Q: What does DFT (PBEsol) give for CdAu$_{5}$Ag$_{2}$ (Immm)?
A: The bulk modulus B$_{0}$ is 148 GPa.

Q: What does DFT (PBEsol) give for YNi$_{2}$Ga (R$\bar{3}$m)?
A: The bulk modulus B$_{0}$ is 102 GPa.

Task: estimate the HSE06 hybrid DFT result for Si$_{4}$GeSn$_{3}$ (P2).
Answer: bulk modulus B$_{0}$ 69 GPa

Q: What does PET-MAD-S 1.6 (machine-learned potential) give for In$_{6}$NP$_{5}$ (P3m1)?
A: The bulk modulus B$_{0}$ is 71 GPa.